Calculated properties

Within PBE, trigonal ScMg₅Pt₆Sn₃ (P3m1, No. 156) is found to have an energy of formation of -0.79 eV per atom. Within r2SCAN, monoclinic Co₂SiP (P2₁/c, No. 14) is found to have an energy of formation of -0.52 eV per atom. monoclinic FeVO₃(OH) (Cc, No. 9) was studied in r2SCAN+U, where its energy of formation equals -1.86 eV per atom. tetragonal Rb₂MgSnSe₄ (I-42m, No. 121) was studied in r2SCAN+rVV10, where its energy of formation equals -1.18 eV per atom.